## monoclinic HfO2 [P21/c], La on Hf's site next to Sn on Hf's site, charge 0, spin 1/2, about C1 symmetry, nucleus: Hf with 7 O at 2.02 to 2.30 Å, 2.16 Å from the atom with the most spin
HSE06 results
remark: the isotropic part lacks core polarization
¹⁷⁷Hf principal hyperfine coupling constant (smallest in magnitude): -6.73 MHz
intermediate-magnitude principal value of the ¹⁷⁷Hf hyperfine tensor: -9.82 MHz
hafnium-177 hyperfine interaction tensor eigenvalue farthest from zero: -10.3 MHz